Crystal, Case, Method, Remark, Result
amorphous In-Zn oxide (In:Zn = 2:1), "O atom (neighbours Zn at 1.90 Å (which has 4 O), In at 2.18 Å (5 O), In at 2.22 Å (6 O), In at 2.40 Å (6 O)), defect-free, quenched sample 7", r2SCAN meta-GGA, not checked against measurements; a learned potential made the glass, initial-state O 1s binding-energy shift (relative to its element's mean in the defect-free film) 0.48 eV
amorphous Ga2O3, "O atom (bonded to 3 Ga; 3.01 Å from the defect) at an O vacancy holding one H (charge -1; as H on metal; the missing O was bonded to 3 Ga; nearest metals Ga at 1.4 Å, Ga at 1.7 Å, Ga at 2.1 Å, Ga at 3.1 Å and Ga at 3.5 Å)", r2SCAN meta-GGA, "not checked against measurements; a learned potential made the glass; metals trap two of the electrons; without the cell's charged background, about 0.2 eV higher per unit of positive charge; with the core hole its sign may differ", initial-state O 1s binding-energy shift (relative to its element's mean in the defect-free film) -0.25 eV; initial-state O 1s binding-energy shift (relative to the same atom without the defect) -0.32 eV
"indium zinc oxide (amorphous, 1 In per 2 Zn)", "O atom (bonded to 2 In and 2 Zn; 3.47 Å from the defect) at an O vacancy (charge 0; the missing O was bonded to 5 Zn; nearest metals Zn at 1.7 Å, Zn at 1.8 Å, Zn at 2.0 Å, Zn at 2.1 Å and Zn at 2.5 Å)", r2SCAN meta-GGA, not checked against measurements; a learned potential made the glass; it may ionize in a larger cell; with the core hole its sign may differ, initial-state O 1s binding-energy shift (relative to its element's mean in the defect-free film) -0.12 eV; initial-state O 1s binding-energy shift (relative to the same atom without the defect) -0.24 eV
amorphous In-Ga-Zn-O (In:Ga:Zn = 2:3:1), "O atom (bonded to 2 In, 1 Ga and 1 Zn; 2.56 Å from the defect) at an O vacancy with one H 5.5 Å away (charge +1; as H on metal; the missing O was bonded to 1 In and 2 Ga; the metals nearest to the vacant site are Ga at 1.8 Å, Ga at 2.1 Å, In at 2.3 Å, Ga at 2.8 Å and Ga at 3.3 Å)", r2SCAN meta-GGA, "not checked against measurements; a learned potential made the glass; without the cell's charged background, about 0.2 eV higher per unit of positive charge; with the core hole its sign may differ", initial-state O 1s binding-energy shift (relative to its element's mean in the defect-free film) -0.14 eV; initial-state O 1s binding-energy shift (relative to the same atom without the defect) -0.21 eV